DFT results

non-crystalline HfO₂ with 6.7 surface OH groups per square nanometer, reaction HfCl4 → HfCl3* + Cl* at a full inhibitor layer of butanethiol (bound by BuSH + OH* → C4H9S* + H2O; 3.3 per nm²), simulation cell cross-section 1.19 nm² by r²SCAN+rVV10 (remark: an unconfirmed saddle; one patch of a glass that a learned potential made) -> Bader net atomic charge of the reacting O at the saddle point -1.34 e, Bader net atomic charge of the reacting Cl at the saddle point -0.75 e
amorphous SiO2 with 4.1 OH per nm², reaction O-H* + Hf(NMe2)4 → O-Hf(NMe2)3* + HNMe2 (Hf(NMe2)4 = tetrakis(dimethylamido)hafnium) at a full inhibitor layer of butyltrihydroxysilane (bound by Si(nBu)(OH)3 + H* → SiC4H11O2* + H2O; 2.8 per nm²), 1.45 nm² cell by r²SCAN+rVV10 (remark: an unconfirmed saddle; one patch of a glass that a learned potential made; the slab has a lower form) -> Bader net atomic charge of the reacting O at the saddle point -1.59 e, Bader net atomic charge of the reacting H at the saddle point 0.50 e, Bader net atomic charge of the reacting Hf at the saddle point 2.39 e, Bader net atomic charge of the reacting N at the saddle point -1.22 e